DFT results

| Formula | Case | Method | Remark | Smallest bond length d(Ga–N) [angstrom] | max. Ga-N bond distance [angstrom] | r(Ga_surf–Cl_ads) [angstrom] |
|---|---|---|---|---|---|---|
| bare GaN(10-10) surface | surface Ga atom (bonded to 3 N, and to Cl of the adsorbate; 0.1 Å below the adsorbate-free surface's top heavy atom) beside reacted AlCl3 (split into AlCl2 (on Ga and N) and Cl (on Ga)), surface coverage 1.01 nm⁻² | r²SCAN+rVV10 | other products may be lower | 1.90 | 1.92 | 2.49 |